{"formula": "Sn2H7N3O2", "sg": "P-1", "xc": "r2SCAN+D3(BJ)", "remark": "doubtful", "CBM effective mass [m_e]": 1.12}
{"formula": "Co2Pt2Ni3", "sg": "C2/m", "case": "+2.4% uniaxial strain along [010], other dimensions held", "xc": "HSE03", "magnetic moment per atom [μ_B/atom]": 1.1}
{"formula": "ScLaZn6", "sg": "P4/mmm", "xc": "PET-OMAD-S (machine-learned potential)", "atomic volume [Å³ per atom]": 18}
{"formula": "C4H4I2", "sg": "P-1", "xc": "r2SCAN+D4", "CBM effective mass [m_e]": 1.79}